Calculated properties

Compound; Symmetry; Case; Theory; Result
Ti3TaRu2; P4/mmm; (110) surface, 8.6 Å film; r²SCAN+SOC; density of states within about 0.2 eV of the Fermi level 0.725 states/eV per atom
Ti3ZrO; Pm-3m, cubic; -; DFT-r2SCAN; volume 15.3 Å³/atom
M-GdTaO4; -; Lu_{Ta}, 1 in 4; DFT-PBEsol; "lattice constant a 7.102 Å; lattice constant b 10.93 Å; lattice constant c 5.168 Å; mean distance from the doped site to its 4 nearest neighbours 2.130 Å; change in volume per atom 1.103 %"
cubic Laves phase TiCo2; -; Ca_{Co}, 1 in 16; DFT-HSE06; substitution energy 3.22 eV
La2ScInO6; P21/c, monoclinic; (010) facet, 11.3 Å film; MS1; ionization energy 5.48 eV
CdCo2F6; P-31m, trigonal; Al_{Co}, 1 in 6; DFT-r2SCAN; "net spin moment of the cell 14.07 μB; largest spin moment on one atom 2.604 μB"
MAX-phase Mo2GaC; -; Zn_{Ga}, 1 in 8; DFT (LDA); density of states within about 0.4 eV of the Fermi level 0.581 states/eV per atom
CaCuAs; I41md, tetragonal; (110) facet, 4.3 Å film; HSEsol+SOC; calculated smallest direct gap 0.617 eV